First-principles data

gaseous InMe2(dmae), name: (2-dimethylaminoethoxo)dimethylindium | ωB97M-V//ωB97X-D3(BJ) (remark: not checked against measurements; the ion is at best metastable; a dipole-bound anion wouldn't show in this basis) | adiabatic EA with rearrangement of the anion -0.15 eV